Computed values

## Pa2CuAu3 [Imm2]
r²SCAN results
bulk modulus K: 135 GPa

## LaScCCl2 (0 0 1) [P21/m]
r²SCAN results
VBM depth below vacuum: 5.9 eV

## Mg2RhHfTaO8 [C2]
HSE06 results
total magnetic moment per atom: 0.0 μ_B/atom

## CaTbFe2Si4 (0 1 0) [Pm], spin-restricted
PBEsol results
specific surface energy: 1.7 J/m2

## MoSeS [P-3m1]
DD-r2SCANH with spin-orbit coupling results
DD-r2SCANH minimum direct gap minus fundamental gap: 0.69 eV

## Lu6FeV5O24 (1 0 0) [I-4m2], on: anion
r2SCAN+U results
adsorption energy of atomic hydrogen on a surface anion: -2.19 eV

## InBi [F-43m]
r2SCAN+rVV10 results
bulk modulus K: 38 GPa

## YIr2O6 [P-31m]
HSE06 results
calculated smallest direct band-gap energy E_g,dir: 0.92 eV
ρ: 8.50 g/cm^3
energy above the convex hull of competing phases: 99 meV atom⁻¹

## Bi3Al5O12 [Ia-3d]
HSE06 results
formation energy: -2.3 eV/atom

## Nb3Se8Br4 [Ccce]
r2SCAN+rVV10 results
volume: 27 A^3/atom

## KLiSn2 [I41/acd]
r2SCAN+rVV10 results
modulus of elasticity in shear: 7 GPa
Young's modulus E: 17 GPa

## Cs8(NO2)(N3)7 [P42cm]
HSE06 results
calculated bandgap energy: 4.3 eV

## orthorhombic Sc2Mo3O12, interstitial H atom (H(i))
r2SCAN, against HSE06's band edges results
acceptor charge transition level referenced to the VBM: 4.88 eV
E_f(H_i⁺) at the VBM referenced to H2(g): -2.46 eV

## CoVTe2 [P-3m1]
r²SCAN results
modulus of elasticity in shear: 40 GPa
Young's modulus E: 102 GPa

## sulvanite-type Cu3TaS4 [P-43m]
HSE06 results
volume: 22 A^3/atom

## GeAsS3F [C2/m]
HSE06+D3 results
formation energy: -0.7 eV/atom

## Na2SrGeSb2(PO4)6 [C2/m]
r²SCAN results
calculated bandgap energy: 3.8 eV

## LiB6C [Amm2]
r2SCAN+rVV10 results
modulus of elasticity in shear: 194 GPa
Young's modulus E: 442 GPa

## IrAsS [Pmn21]
HSE06 results
calculated bandgap energy: 1.7 eV

## BiScTeO6 (10-12) [P-31c]
r²SCAN results
specific surface energy: 0.8 J/m2

## Zn2NF (2 1 3) [I-42d]
r2SCAN+rVV10 results
remark: may be polar
specific surface energy: 1.1 J/m2

## Cr4ZrN5 [P63/mmc]
r²SCAN results
calculated bandgap energy: 0.0 eV

## Pr3Al3V2O12 [Ia-3d], neutral Al vacancy (Vac(Al))
r²SCAN results
remark: 4f moments left out
vacancy-induced change in total magnetic moment: -3 Bohr magnetons

## Mn2ScTaO6 [R3]
r2SCAN+U results
E_form of the lowest-energy stoichiometric antisite pair: 0.27 eV